DFT results

a free-standing SnO2(110) thin film (rutile, P42/mnm, 6 cation layers) (2×1 cell, bare, 1 Ge_Sn per 43 Å² cell, dopants in the outermost cation layer) was studied in r²SCAN+rVV10 (remark: not checked against measurements), where its mean effective coordination number of Ge equals 4.9, its mean bond length of Ge equals 1.898 Å, its mean Bader charge of Ge equals 2.43 e and its mean change in the bond vectors far from the dopants equals 0.00 Å.